First-principles data

r2SCAN meta-GGA gives Cu2HgGeSeS3 (space group Cm, monoclinic) (at a temperature of 300 K) a single-grain lattice thermal conductivity κ_l (a axis, 100 nm grain) of 1.1 W/m·K, a b-axis κ_ph within one 100 nm crystallite of 1.1 W/m·K and a grain-interior phonon thermal conductivity parallel to c at 100 nm grain size of 0.85 W/m·K.
r2SCAN meta-GGA gives PdGaTeO6 (space group C2/c) (at 600 K) a single-grain lattice thermal conductivity κ_l (a axis, 100 nm grain) of 4.8 W/m·K, a b-axis κ_ph within one 100 nm crystallite of 4.6 W/m·K and a grain-interior phonon thermal conductivity parallel to c at 100 nm grain size of 3.8 W/m·K.
r2SCAN meta-GGA predicts that Sc4N2Se3 (space group C2/m, monoclinic) (at a temperature of 600 K) has a single-grain lattice thermal conductivity κ_l (a axis, 100 nm grain) of 1.7 W/m·K, a b-axis κ_ph within one 100 nm crystallite of 2.9 W/m·K and a grain-interior phonon thermal conductivity parallel to c at 100 nm grain size of 1.9 W/m·K.
r2SCAN+U predicts that Ba2Co(BO3)2 (space group C2/m, monoclinic) (at a temperature of 600 K) has a single-grain lattice thermal conductivity κ_l (a axis, 100 nm grain) of 1.4 W/m·K, a b-axis κ_ph within one 100 nm crystallite of 1.5 W/m·K and a grain-interior phonon thermal conductivity parallel to c at 100 nm grain size of 1.0 W/m·K.
r2SCAN+rVV10 gives HfNI (space group R-3m) (at 600 K) a single-grain lattice thermal conductivity κ_l (a axis, 100 nm grain) of 6.5 W/m·K, a b-axis κ_ph within one 100 nm crystallite of 6.5 W/m·K and a grain-interior phonon thermal conductivity parallel to c at 100 nm grain size of 0.37 W/m·K.
r2SCAN+U gives Cu2ScCrO4 (space group P-3m1) (at 600 K) a single-grain lattice thermal conductivity κ_l (a axis, 100 nm grain) of 8.3 W/m·K, a b-axis κ_ph within one 100 nm crystallite of 8.3 W/m·K and a grain-interior phonon thermal conductivity parallel to c at 100 nm grain size of 11 W/m·K.
r2SCAN meta-GGA predicts that Sc2WO6 (space group P4_2/mnm, tetragonal) (at a temperature of 300 K) has a single-grain lattice thermal conductivity κ_l (a axis, 100 nm grain) of 6.9 W/m·K, a b-axis κ_ph within one 100 nm crystallite of 6.9 W/m·K and a grain-interior phonon thermal conductivity parallel to c at 100 nm grain size of 5.4 W/m·K.
r2SCAN meta-GGA predicts that Ba3MgTaNbO9 (space group P3m1, trigonal) (at a temperature of 300 K) has a single-grain lattice thermal conductivity κ_l (a axis, 100 nm grain) of 3.8 W/m·K, a b-axis κ_ph within one 100 nm crystallite of 3.8 W/m·K and a grain-interior phonon thermal conductivity parallel to c at 100 nm grain size of 3.2 W/m·K.
r2SCAN+U predicts that zircon-type CeVO4 (at a temperature of 300 K) has a single-grain lattice thermal conductivity κ_l (a axis, 100 nm grain) of 4.7 W/m·K, a b-axis κ_ph within one 100 nm crystallite of 4.7 W/m·K and a grain-interior phonon thermal conductivity parallel to c at 100 nm grain size of 6.6 W/m·K.
r2SCAN+rVV10 predicts that Y3In3ZrTe8 (space group R-3m, rhombohedral) (at a temperature of 300 K) (remark: metallic, and in good metals electrons carry most of the heat; the lattice part leaves out scattering by electrons, so may be too high) has a single-grain lattice thermal conductivity κ_l (a axis, 100 nm grain) of 1.1 W/m·K, a b-axis κ_ph within one 100 nm crystallite of 1.1 W/m·K and a grain-interior phonon thermal conductivity parallel to c at 100 nm grain size of 0.65 W/m·K.
r2SCAN+rVV10 gives β-NaFeO2-type LiInSe2 (at a temperature of 300 K) a single-grain lattice thermal conductivity κ_l (a axis, 100 nm grain) of 2.5 W/m·K, a b-axis κ_ph within one 100 nm crystallite of 2.4 W/m·K and a grain-interior phonon thermal conductivity parallel to c at 100 nm grain size of 3.0 W/m·K.
r2SCAN+rVV10 predicts that InAlS3 (space group Cmc21) (at 300 K) has a single-grain lattice thermal conductivity κ_l (a axis, 100 nm grain) of 4.8 W/m·K, a b-axis κ_ph within one 100 nm crystallite of 0.56 W/m·K and a grain-interior phonon thermal conductivity parallel to c at 100 nm grain size of 3.4 W/m·K.